[PET-OMat-S (machine-learned potential)] rutile MgF2 [P42/mnm], Sb substituting for Mg, under -2.4% of biaxial strain in the (001) plane, 1 in 8: substitution energy = 7.6 eV
[DFT (PBEsol)] Ni2CuZn3 [P4/mmm]: single-crystal elastic constant C33 = 168.1 GPa, single-crystal elastic constant C44 = 105.3 GPa
[r2SCAN meta-GGA] Ga2AlPAs2 [I-4m2], neutral missing gallium atom (VGa), +2% biaxial strain in the (001) plane of the ordered structure, 30-atom supercell (remark: doubtful: the moment doesn't fit the electron count, so bands are partly filled on this k-mesh): calculated largest gap near E_F = 0.882 eV, calculated energy of the lowest unoccupied state relative to the highest occupied state = 0.000 eV
[r2SCAN meta-GGA] CoPt [R-3m], (11-20) face, 8.0 Å thick film: workfunction = 4.8 eV